Within HSE06, the (100) surface plane of orthorhombic ordered Mg0.4Cd0.2Zn0.4Se [Imm2, no. 44] (4.1 Å thick film) is found to have a calculated E_g^dir of 3.497 eV.
A germanium dopant on a zinc site in kesterite-type CZTS (1/4 substitution) was studied in vdW-DF-cx (remark: doubtful: it includes the strain energy of another functional's geometry), where its energy of substitution equals 2.0 eV.
A scandium dopant on a niobium site in eta-Nb3Cr3C (1/12 substitution) was studied in PET-OMat-S (machine-learned potential), where its energy of substitution equals 0.2 eV.
The (100) surface of TiCu8 [I4/mmm] (7.7 Å film) was studied in OFR2, where its density of states within about 0.2 eV of the Fermi energy equals 0.605 states/eV per atom.
Mn3Co7 [P4/mmm] was studied in HSE06 (remark: not the ground state; doubtful), where its magnetic moment equals 2.4 μB per atom.
An ultrathin sheet of monoclinic ordered As2S1.5Te1.5 [Cm, no. 8] (2-layer slab) was studied in r2SCAN+D3(BJ) (remark: doubtful), where its valence band maximum below the vacuum level equals 6.1 eV.
Within PET-OMat-S (machine-learned potential), the (110) surface plane of tetragonal TaWSi4 [P4/mmm, no. 123] (4.6 Å thick film) is found to have a surface energy per unit area of 1.9 J/m2.
Within BEEF-vdW, a neutral gallium-on-zinc antisite in triclinic ZnGa2S2Te2 [P1, no. 1] (relative to the pure elements, supercell of 35 atoms) (remark: doubtful: it includes the strain energy of another functional's geometry) is found to have a formation energy of 1.2 eV.